Simulation summary

Crystal	Case	Theory	Remark	(-2/-3) charge transition level above the VBM of In$_{0.5}$Ga$_{0.5}$As [eV]
As dangling bond backed by one each of As, Ga and In, with an O atom added, near the interface of Al$_{2}$O$_{3}$ on As-terminated In$_{0.5}$Ga$_{0.5}$As(001)	0.9 Å into the In0.5Ga0.5As from interface 1, the upper As-terminated (001) face of In0.5Ga0.5As against Al2O3	TASK	one site in one model; a metastable level in HSE06; a lower structure may be missing; the passivant doesn't stay bonded at the defect; the defect moves or rebonds away from this site; the same calculation in HSE06 missed its lab check	0.16